Simulation summary

Task: estimate the r²SCAN result for the (110) surface of β1-NiZn (P4/mmm) (no spin).
Answer: surface energy 1.89 J/m2

Q: What does r2SCAN+rVV10 give for Mg3(BO3)2(011) surface (No. 58)?
A: The ionization energy is 6.64 eV.

Q: What does a hydrogen-like model (on r2SCAN's band mass) give for the Al interstitial (Al(i)) in orthorhombic AgInS2 (remark: a hydrogen-like estimate)?
A: The defect's donor level by DD-RSH-CAM, below the conduction-band bottom is 0.02 eV.

Q: What does r²SCAN give for the (010) surface of Ba4SbCl5 (Pmn21)?
A: The ionization energy is 3.13 eV.